We ran DFT (r2SCAN) on Ba1 Cu2 Zn1 in #160 and found that its reflectance (450 nm) is 51 %, its reflectance (550 nm) is 62 %, its reflectance (633 nm) is 65 % and its reflectance (650 nm) is 65 %. We ran DFT (r2SCAN) on As1 Bi1 Co1 in #14 and found that its reflectance (450 nm) is 60 %, its reflectance (550 nm) is 58 %, its reflectance (633 nm) is 57 % and its reflectance (650 nm) is 57 %. When Mo1 Nb6 Ta2 in #2 is calculated with DFT (r2SCAN), the reflectance (450 nm) is 55 %, the reflectance (550 nm) is 55 %, the reflectance (633 nm) is 56 % and the reflectance (650 nm) is 56 %. We ran DFT (r2SCAN) on Hf3GeP2 in Immm and found that its reflectance (450 nm) is 46 %, its reflectance (550 nm) is 43 %, its reflectance (633 nm) is 40 % and its reflectance (650 nm) is 40 %. We ran r2SCAN+rVV10 on Sc1 Te2 in #71 and found that its reflectance (450 nm) is 42 %, its reflectance (550 nm) is 37 %, its reflectance (633 nm) is 35 % and its reflectance (650 nm) is 36 %. When Co2 Si1 in #62 is calculated with DFT (r2SCAN), the reflectance (450 nm) is 50 %, the reflectance (550 nm) is 55 %, the reflectance (633 nm) is 58 % and the reflectance (650 nm) is 58 %. When In3 Pt1 Y2 in #25 is calculated with DFT (r2SCAN), the reflectance (450 nm) is 50 %, the reflectance (550 nm) is 53 %, the reflectance (633 nm) is 58 % and the reflectance (650 nm) is 57 %. We ran DFT (r2SCAN) on PdPt2Sn4 in C2/m and found that its reflectance (450 nm) is 54 %, its reflectance (550 nm) is 61 %, its reflectance (633 nm) is 62 % and its reflectance (650 nm) is 62 %. When Co1 Ni1 in #164 is calculated with DFT (r2SCAN), the reflectance (450 nm) is 68 %, the reflectance (550 nm) is 68 %, the reflectance (633 nm) is 69 % and the reflectance (650 nm) is 69 %. We ran DFT (r2SCAN) on Co2 Ni4 Zr1 in #139 and found that its reflectance (450 nm) is 62 %, its reflectance (550 nm) is 62 %, its reflectance (633 nm) is 62 % and its reflectance (650 nm) is 62 %. When C2 Cu1 Sc3 in #194 is calculated with DFT (r2SCAN), the reflectance (450 nm) is 54 %, the reflectance (550 nm) is 62 %, the reflectance (633 nm) is 62 % and the reflectance (650 nm) is 62 %. When Mg1 Pd3 in #225 is calculated with DFT (r2SCAN), the reflectance (450 nm) is 54 %, the reflectance (550 nm) is 61 %, the reflectance (633 nm) is 64 % and the reflectance (650 nm) is 63 %. We ran DFT (r2SCAN) on In1 Ru4 Ti3 in #166 and found that its reflectance (450 nm) is 59 %, its reflectance (550 nm) is 59 %, its reflectance (633 nm) is 58 % and its reflectance (650 nm) is 57 %. When Hf2ZrNi4P4 in Pm is calculated with DFT (r2SCAN), the reflectance (450 nm) is 47 %, the reflectance (550 nm) is 50 %, the reflectance (633 nm) is 50 % and the reflectance (650 nm) is 51 %. We ran DFT (r2SCAN) on Mn2Pd4GaSn in R-3m and found that its reflectance (450 nm) is 37 %, its reflectance (550 nm) is 42 %, its reflectance (633 nm) is 54 % and its reflectance (650 nm) is 57 %. When Pt2 Si1 Ti1 in #63 is calculated with DFT (r2SCAN), the reflectance (450 nm) is 54 %, the reflectance (550 nm) is 56 %, the reflectance (633 nm) is 55 % and the reflectance (650 nm) is 55 %. When As1 C1 Ta2 in #194 is calculated with DFT (r2SCAN), the reflectance (450 nm) is 46 %, the reflectance (550 nm) is 53 %, the reflectance (633 nm) is 54 % and the reflectance (650 nm) is 54 %. We ran DFT (r2SCAN) on Ba2SbO4 in I4/mmm and found that its reflectance (450 nm) is 10 %, its reflectance (550 nm) is 7 %, its reflectance (633 nm) is 6 % and its reflectance (650 nm) is 7 %. We ran DFT (r2SCAN) on θ-CuAl2 in #140 and found that its reflectance (450 nm) is 76 %, its reflectance (550 nm) is 73 %, its reflectance (633 nm) is 67 % and its reflectance (650 nm) is 66 %. We ran DFT (r2SCAN) on Rh1 Sc6 Se2 in #189 and found that its reflectance (450 nm) is 35 %, its reflectance (550 nm) is 51 %, its reflectance (633 nm) is 55 % and its reflectance (650 nm) is 56 %. We ran DFT (r2SCAN) on As4 La2 Ni3 Zn1 in #115 and found that its reflectance (450 nm) is 46 %, its reflectance (550 nm) is 49 %, its reflectance (633 nm) is 48 % and its reflectance (650 nm) is 48 %. We ran DFT (r2SCAN) on Ir3 Pa1 in #221 and found that its reflectance (450 nm) is 48 %, its reflectance (550 nm) is 53 %, its reflectance (633 nm) is 50 % and its reflectance (650 nm) is 49 %. We ran DFT (r2SCAN) on La3 Pd12 Sn1 in #123 and found that its reflectance (450 nm) is 50 %, its reflectance (550 nm) is 49 %, its reflectance (633 nm) is 49 % and its reflectance (650 nm) is 49 %. We ran DFT (r2SCAN) on Hf6IrGa2 in P-62m and found that its reflectance (450 nm) is 49 %, its reflectance (550 nm) is 49 %, its reflectance (633 nm) is 50 % and its reflectance (650 nm) is 51 %.